Calculated properties

According to a mean-field microkinetic model on rev-vdW-DF2 (worse than guessing on published processes), thermal ALD of Rh on Rh(111) using RhH(CO)₄ and NH₃ (doses: 10 Pa for 2 s then 100 Pa for 10 s, with 5 s purges) (remark: this model missed its lab check; the model has no sink for the precursor's carbon, so any that stays limits growth; unlimited, CVD-like growth from an endless supply of gas) has a net Rh growth per cycle (100 °C) of 8.0 atoms/nm², a net Rh growth per cycle (200 °C) of 5200 atoms/nm², a net Rh growth per cycle (300 °C) of 150000 atoms/nm² and a net Rh growth per cycle (400 °C) of 140000 atoms/nm².